First-principles data

Formula	Space group	System	Method	Remark	Result
NO adsorbed on the N termination of epsilon-TaN(10-11)	-	-	r2SCAN+rVV10//rev-vdW-DF2	the same calculation in rev-vdW-DF2 missed its lab check on binding energies	harmonic-oscillator adsorption free energy at 10 Pa, 200 °C -3.38 eV; harmonic-oscillator adsorption free energy at 10 Pa, 300 °C -3.12 eV; harmonic-oscillator adsorption free energy at 10 Pa, 400 °C -2.86 eV
dissociation of adsorbed CH2CNHCH into adsorbed CH2CNHC and H on Ru(0001)	-	-	r2SCAN+rVV10//rev-vdW-DF2	not checked against measurements	reaction energy with each species adsorbed separately -0.33 eV
clean (111) surface of copper	-	reaction Ru(EtCp)2 → Ru(EtCp)* + EtCp* (Ru(EtCp)2 = bis(ethylcyclopentadienyl)ruthenium) at a full inhibitor layer of acetic acid (bound by AcOH → C2H3O2* + ½ H2; 6.7 per nm²), less one molecule per cell,, supercell area 1.48 nm², p_gas = 10 Pa	transition-state theory on r2SCAN+rVV10	not checked against measurements; an unconfirmed saddle; the inhibitors move aside, over an unknown barrier; with estimated vibrations	base-10 logarithm of the Arrhenius A factor for reaction from the adsorbed precursor state in s⁻¹ at 250 °C 13.9; log10(k/s⁻¹) from the adsorbed state at 250 °C -18.0
PbSc3C	#221	geometry optimized at the r²SCAN level	LAK + Boltzmann transport with a constant mean free path	the same calculation in r2SCAN missed its lab check	effective carrier density derived from the magnitude of the averaged Hall coefficient at 295 K 1.58 ×10²² cm⁻³; μ_Hall/ℓ (T = 295 K, MFP ℓ in nm) 1.99 cm²/(V s)
bare Rh(111)	-	F atom (bonded to 3 Rh of the surface) of adsorbed atomic F, coverage 1.01 per nm²	r2SCAN+rVV10	-	shortest adsorbate–surface F–Rh distance 2.21 Å; d_max(F–Rh_surf) 2.22 Å; height relative to the topmost heavy atom of the surface before adsorption 1.6 Å
hydroxylated m-ZrO2(-111), bridging OH coverage 4.5 nm⁻²	-	reaction MoCl5 → MoCl4* + Cl* at a full inhibitor layer of acetic acid (bound by AcOH + OH* → C2H3O2* + H2O; 4.5 per nm²), less one molecule per cell,, supercell area 1.33 nm², p_gas = 10 Pa	transition-state theory on r2SCAN+rVV10	not checked against measurements; a higher saddle may lie on the way; an unconfirmed saddle; with estimated vibrations	base-10 logarithm of the Arrhenius A factor for reaction from the adsorbed precursor state in s⁻¹ at 400 °C 13.6; log10(k/s⁻¹) from the adsorbed state at 400 °C 8.1
amorphous In-Zn-O with In:Zn = 1:3	-	Zn atom (bonded to 4 O; 2.39 Å from the defect) at interstitial H (charge +1; as a hydroxyl; nearest metals Zn at 2.4 Å, Zn at 2.4 Å, Zn at 2.5 Å, Zn at 2.9 Å and Zn at 2.9 Å)	LAK on r2SCAN geometries	such values missed their lab check; a learned potential made the glass	⁶⁷Zn quadrupolar coupling constant C_Q -19.6 MHz
pair of neutral La and Lu atoms in vacuum	-	lowest state identified, atoms colliding head-on, vs. initial relative kinetic energy	scalar-relativistic PBE0	not checked against measurements	classical turning point at 1000 eV 0.745 Å; classical turning point at 3000 eV 0.552 Å
otherwise hydrogen-covered silicon (001)-(2×1) surface with SB steps in the rebonded configuration	-	reaction Al(CH3)3(g) → Al(CH3)2* + CH3* (dissociative adsorption) at two neighbouring rebonded atoms at a step's foot (bare Si and bare Si), surface cell area 4.73 nm²	r2SCAN+rVV10	-	formed Al-Si bond length in the final state (FS) 2.45 Å; formed C-Si bond length in the final state (FS) 1.89 Å
OH-terminated α-cristobalite SiO2(101) bearing 4.9 single Si–OH groups per square nanometer	-	C atom (in a molecule with no bond to the surface; bonded to 3 H and C; one of 3 alike) of intact adsorbed (2,4-dimethylpentadienyl)(ethylcyclopentadienyl)ruthenium, 0.61 nm⁻² coverage	r2SCAN ΔSCF on r2SCAN+rVV10 geometries	its lab check passed, but had no case like this	EB(C 1s) (adsorbate-free surface E_vac = 0, calibrated to one experimental line) 290.20 eV
gaseous Ir(CO)(NO)	-	name: carbonyl(nitrosyl)iridium	ωB97M-V//ωB97X-D3(BJ)	not checked against measurements; the double hybrid and the other functionals disagree; spin-contaminated	EA_adiab 1.53 eV
bare α-Al2O3(0001)	-	surface Al atom (bonded to 3 O, and to C of the adsorbate; 0.4 Å above the adsorbate-free surface's top heavy atom; one of 3 alike) beside intact adsorbed AlMe3, coverage 0.73 per nm²	r2SCAN ΔSCF on r2SCAN+rVV10 geometries	its lab check passed, but had no case like this; its calibration, in a metal, may not carry over; at best metastable, as a reacted form is lower	EB(Al 2p3/2) (adsorbate-free surface E_vac = 0, calibrated to one experimental line) 78.91 eV
HCOOH adsorbed on hydroxylated hexagonal La2O3(0001) with 10.0 OH per nm²	-	molecular adsorbate, areal density 0.83 nm⁻²	r2SCAN+rVV10	one of several forms of this termination; the surface is metastable, as it has a lower form; at best metastable, as a reacted form is lower in r2SCAN+rVV10; a bond of the surface opens	net charge of the adsorbed species by Bader partitioning -0.30 e; vacuum-level change caused by the adsorbate 0.36 eV
AlBr2Cl/Al3Sc(111) with mixed Al/Sc termination	-	-	RPBE//rev-vdW-DF2	the same calculation in rev-vdW-DF2 missed its lab check	binding energy to the surface (negative if bound) -1.04 eV; formation energy ΔEf with respect to solid aluminum and gaseous HBr, HCl and H2 -3.94 eV
Cl⁻ production by DEA to gas-phase FeCl2 with FeCl as the neutral fragment	-	-	B2GP-PLYP-D3(BJ)//ωB97X-D3(BJ)	not checked against measurements; a ground state's spin is unsure	reaction threshold energy from thermochemistry at 0 K 1.11 eV
the aqueous cleavage of the Si-Ge bond of Si(OSiH3)2(GeH3)-GeH3 (a cluster model of SiGe under its native oxide) by HF2⁻	-	3 further explicit waters, etchant at 1 mol/L, associative path	ωB97M-V/SMD//B3LYP-D4	this method missed its lab check; the change with temperature is unreliable; ωB97M-V's barriers for Ge and SiGe are far above those from measured etch rates	overall free-energy barrier ΔG‡ (80 °C, largest climb from the reactants or any earlier minimum) 60.5 kJ/mol; log10 of the Eyring rate constant per bond (s⁻¹) at 80 °C and 1 M etchant 3.9
amorphous InGaZnO4 quenched at 270 K/ps	-	In atom (bonded to 6 O; 2.73 Å from the defect) at interstitial H (charge -1; as a hydroxyl; nearest metals In at 2.6 Å, In at 2.7 Å, Ga at 2.8 Å, In at 2.8 Å and In at 3.0 Å)	HSE06 on r2SCAN geometries	such values missed their lab check, which had only other elements; a learned potential made the glass; metals trap two of the electrons, and in HSE06 such forms are almost never as stable as charge +1; includes a lasting rearrangement of the glass	¹¹⁵In quadrupole coupling C_Q (eQV_zz/h) -417 MHz
4H-SiC	#186	Va(Si)-mediated P(Si) diffusion, path: the lowest for long-range travel within one plane, charge -2	DFT-HSE06	a rival form or path lies close; the supercell may bias an open shell's anisotropy; not checked against measurements	dE_m/dε for in-plane biaxial strain, (001) plane (ε > 0 in tension) 84 meV/%; lowest (signed) strain coefficient of the migration energy among orientations, under uniaxial tension along [100] -41 meV/%; max. dE_m/dε over orientations (uniaxial stress ∥ [100], tensile ε > 0) 171 meV/%
ZB InP	-	substitutional Ti impurity at the In site, defects of charge +1, ignoring scattering from mobile carriers	PBEsol (partly with r2SCAN force constants) + T-matrix and Boltzmann transport	the same calculation in r2SCAN missed its lab check on dopants that give free carriers; the defect's scattering is probably a little low	kL (300 K, defect conc. 1e17 cm⁻³) 51.0 W m-1 K-1; kL (300 K, defect conc. 1e18 cm⁻³) 49.8 W m-1 K-1; phonon thermal conductivity at 300 K and a defect density of 1 × 10¹⁹ cm⁻³ 41.5 W m-1 K-1; kph (300 K, defect conc. 1e20 cm⁻³) 21.6 W m-1 K-1; phonon heat conductivity for 1 × 10²¹ defects per cubic centimeter at 300 K 8.84 W m-1 K-1
(0001)-oriented β-Si3N4 covered by NH2 and NH species at respective areal densities of 6.0 and 6.0 per nm²	-	etch step (*N)2(*NH)GeF + HF(g) → (*N)2GeF2···*NH2 (HF adding across the Ge-N back bond (to *NH); Ge in place of the reacting Si atom), 1.50 nm² supercell	HSE06-D3(BJ)//r2SCAN+rVV10 with a ωB97M-V cluster correction	not checked against measurements	E_ads of the reactant (negative if bound) -0.72 eV; energy change on forming the product from the separated reactants -0.03 eV
Rh2CsAs2	#139	geometry optimized at the r²SCAN level	DFT-PBEsol	-	average carrier speed at the Fermi level 5.75 ×10⁵ m/s
dissociation of adsorbed NbBr5 into NbBr4* and Br* on Si-terminated NbSi2(10-12)	-	-	rev-vdW-DF2	this method puts whole depositions too far uphill	reaction energy with each species adsorbed separately -0.97 eV
pair of neutral Ne and La atoms in vacuum	-	lowest state identified, atoms colliding head-on, vs. initial relative kinetic energy	scalar-relativistic MP2	not checked against measurements	classical turning point at 3000 eV 0.3406 Å
H_i in the interfacial region of Si4O5N2 on Si(001)	-	8.2 Å into Si, measured from interface 2, 2 Si bonds (q = +1), 1 Si bonds (q = -1)	DFT-HSE06	one site in one model; a metastable level; this method missed its lab check	energy level above the valence band of silicon for a vertical change of charge state from +1 to 0 0.99 eV; lattice relaxation energy following the vertical +1 → 0 transition 0.08 eV; energy level above the valence band of silicon for a vertical change of charge state from 0 to +1 0.83 eV; lattice relaxation energy following the vertical 0 → +1 transition 0.08 eV; ΔQ (+1/0) 1.0 amu^½ Å
TaC	#225	Au diffusing by the vacancy mechanism, substitutional on the C site, paired with V_C	optB86b-vdW on r2SCAN geometries	not checked against measurements	Eb(solute–vacancy), with Eb > 0 for attraction 0.12 eV
clean Si(001)-2×1 with a single P atom at the nearest non-bonded equivalent surface site	-	reaction GeH4(g) → GeH3* + H* (dissociative adsorption) at the two atoms of one dimer (bare Si and bare Si), surface cell area 2.36 nm²	transition-state theory on r2SCAN+rVV10	this method missed its lab check on barriers	log10 of the reaction rate per free site in s⁻¹ from the gas at 1 Torr and 400 °C 3.0; log10 of the reaction rate per free site in s⁻¹ from the gas at 1 Torr and 600 °C 3.0; log10 of the reaction rate per free site in s⁻¹ from the gas at 1 Torr and 800 °C 3.0; log10 of the reaction rate per free site in s⁻¹ from the gas at 1 Torr and 1000 °C 3.1; log k (base 10, s⁻¹) referenced to the adsorbed state, T = 400 °C 9.9; log k (base 10, s⁻¹) referenced to the adsorbed state, T = 600 °C 10.4
[NbO(O2)(OH)3(H2O)]2- in aqueous media	-	distorted pentagonal bipyramidal, singlet, ligand bound by 2 O; ligand, in any protonation state: peroxide	B3LYP-D4/C-PCM with no outer waters	-	maximum harmonic vibrational wavenumber 3840 1/cm
an isolated pair of neutral Se and Sb atoms	-	lowest electronic state found, relative to the separate atoms	scalar-relativistic PBE0	not checked against measurements	energy relative to the separated atoms at R = 0.7 Å 854.5 eV; energy relative to the separated atoms at R = 0.8 Å 521.3 eV; energy relative to the separated atoms at R = 0.9 Å 318.9 eV; energy relative to the separated atoms at R = 1 Å 199.6 eV; energy relative to the separated atoms at R = 1.1 Å 128.4 eV; energy relative to the separated atoms at R = 1.2 Å 84.20 eV
polar orthorhombic Hf0.5Zr0.5O2 (space group 29) with a cation-site Ti fraction of 18.8%	-	unstressed, one Hf13Zr13Ti6O64 SQS, uniform polarization inversion, SA-type oxygen displacement across the cation planes, Pbcm structure on the path	r2SCAN+rVV10	this method missed its lab check; real films switch at far lower fields	intrinsic coercive field from the maximum slope of the switching path, forward 12.4 MV/cm; Ec (intrinsic, max. path slope, backward) 12.6 MV/cm
the reaction IrF6* + H* → IrF5* + HF* on Ir(111)	-	-	r2SCAN+rVV10//rev-vdW-DF2	this method puts whole depositions too far uphill	reaction energy with each species adsorbed separately -0.58 eV
Σ5 (210)[001] symmetric tilt grain boundary in C11b MoSi2	-	-	DFT-PBEsol	not checked against measurements	work of separation 3.67 J/m²
amorphous mixed oxide of indium, gallium and zinc in the atomic proportions 10:1:1	-	Ga atom (neighbours O at 1.80, 1.83 and 1.84 Å; nearest metal Ga at 3.06 Å; 1.93 Å from the defect) with the most spin in its sphere at an O vacancy (charge +1; the missing O was bonded to 2 Ga and 1 Zn; nearest metals Ga at 1.8 Å, Ga at 1.9 Å, Zn at 2.1 Å, Ga at 3.2 Å and In at 3.5 Å)	DFT-r2SCAN	not checked against measurements; a learned potential made the glass; it may ionize in a larger cell; this method's Ga and In couplings were 30 to 70% too small in two measured radicals; the isotropic part lacks core polarization; this form is never the stable one in HSE06	isotropic ⁶⁹Ga hyperfine interaction A_iso 692 MHz; ⁶⁹Ga principal HFCC (smallest in magnitude) 651 MHz; principal ⁶⁹Ga HFCC (middle in magnitude) 654 MHz; largest-magnitude principal value of the ⁶⁹Ga hyperfine tensor 772 MHz